Simulation summary

r²SCAN+U, an upper bound gives BaPb3Fe2Nb2O12 [P42nm] an energy gain from the polar distortion of 10.2 meV per atom and a ferroelectric switching barrier of 10.2 meV per atom. r²SCAN, an upper bound predicts that orthorhombic rubidium bismuth fluoride RbBiF4 [Pnma, #62] has an energy gain from the polar distortion of 0.0 meV per atom and a ferroelectric switching barrier of 0.0 meV per atom. r²SCAN+U, an upper bound gives rhombohedral CaCdFeTaO6 [R3, #146] an energy gain from the polar distortion of 1.5 meV per atom and a ferroelectric switching barrier of 1.5 meV per atom. r²SCAN, an upper bound predicts that Bi4WMoO12 [P21] has an energy gain from the polar distortion of 7.2 meV per atom and a ferroelectric switching barrier of 40.8 meV per atom. r²SCAN+rVV10, an upper bound gives orthorhombic RbLi2I2Br [Pnma, #62] an energy gain from the polar distortion of 0.0 meV per atom and a ferroelectric switching barrier of 0.0 meV per atom. r²SCAN+U, an upper bound gives monoclinic molybdenum trioxide [Pc, #7] an energy gain from the polar distortion of -4.6 meV per atom and a ferroelectric switching barrier of 8.3 meV per atom. r²SCAN+U, an upper bound gives rhombohedral actinium bismuth iron oxide Ac3BiFe4O12 [R3, #146] an energy gain from the polar distortion of 4.2 meV per atom and a ferroelectric switching barrier of 4.2 meV per atom. r²SCAN+U, an upper bound gives α-Pb3V2O8 [C2] an energy gain from the polar distortion of 11.9 meV per atom and a ferroelectric switching barrier of 11.9 meV per atom. r²SCAN, an upper bound predicts that KSr2BiTi4O12 [Pmm2] has an energy gain from the polar distortion of 32.8 meV per atom and a ferroelectric switching barrier of 32.8 meV per atom. r²SCAN, an upper bound predicts that tetragonal perovskite lead titanate has an energy gain from the polar distortion of 29.7 meV per atom and a ferroelectric switching barrier of 29.7 meV per atom. r²SCAN, an upper bound gives rhombohedral sodium copper indium selenide Na6CuIn7Se14 [R3, #146] an energy gain from the polar distortion of 4.0 meV per atom and a ferroelectric switching barrier of 4.0 meV per atom. r²SCAN, an upper bound predicts that monoclinic iron(II) oxide [C2/m, #12] has an energy gain from the polar distortion of 0.0 meV per atom and a ferroelectric switching barrier of 0.0 meV per atom. r²SCAN+U, an upper bound gives rhombohedral zinc molybdenum oxide Zn3MoO6 [R3, #146] an energy gain from the polar distortion of 27.7 meV per atom and a ferroelectric switching barrier of 27.7 meV per atom. r²SCAN, an upper bound gives RbTiF5 [Imma] an energy gain from the polar distortion of 0.0 meV per atom and a ferroelectric switching barrier of 0.0 meV per atom. r²SCAN, an upper bound gives triclinic Li6Zn2Ta5Sb5O30 [P1, #1] an energy gain from the polar distortion of -0.4 meV per atom and a ferroelectric switching barrier of 3.0 meV per atom. r²SCAN, an upper bound gives LiNbO3-type zinc metatitanate [R3c, #161] an energy gain from the polar distortion of 32.0 meV per atom and a ferroelectric switching barrier of 32.0 meV per atom.